Computed values

Calculations on gallium-doped germanium with a dopant concentration of 10^20.45 cm⁻³, grown at 600 °C under a hydrogen partial pressure of 10^−4 bar and subsequently annealed at 600 °C with VASP (PBEsol with hybrid band edges) (remark: in holes, at the solubility limit) yield a log10 of the maximum achievable doping in cm⁻³ of 20.39.

With our DFT code (r2SCAN), we obtain for niobium-doped WSe2 with a dopant concentration of 10^20.7 cm⁻³, grown at 1100 °C and anion share 0.6 (remark: in holes, at the solubility limit) a log10 of the maximum achievable doping in cm⁻³ of 21.08.

Calculations on GaSb, doped with 10^20.1 cm⁻³ Zn, grown at 700 °C with anion share 0.2 and 10^−1 bar of hydrogen, annealed at 400 °C with VASP (PBEsol) (remark: in holes, at the solubility limit) yield a log10 of the maximum achievable doping in cm⁻³ of 20.61.

Calculations on niobium-doped WS2 with a dopant concentration of 10^19.5 cm⁻³, grown at 700 °C and anion share 0.8 with VASP (PBEsol) (remark: in holes, at the solubility limit) yield a log10 of the maximum achievable doping in cm⁻³ of 20.68.